Simulation summary

tetragonal CrTiNa2O6 (space group P4/mmm) was studied in WC, where its mean density of states in a window of roughly ±0.2 eV centred on EF equals 0.244 states/eV per atom.
Within PBEsol, CuAu-I ordered In0.5Ga0.5As (remark: doubtful) is found to have an elastic constant C44 of 41.89 GPa, a polycrystalline Poisson's ratio ν (Hill average) of 0.289, a theoretical Vickers hardness (Hv, empirical model) of 4.561 GPa, a longitudinal wave speed cL in a polycrystal of 4.315 km s⁻¹, a transverse wave speed cT in a polycrystalline solid of 2.351 km s⁻¹ and a Debye temperature from elastic constants of 265.6 K.
HfMoO5 (space group C2/m) was studied in r2SCAN, where its computed electronic band gap equals 2.37 eV.
tetragonal Mg4As2S (space group P4/mmm) was studied in optB88-vdW, where its volume equals 22.5 A^3/atom.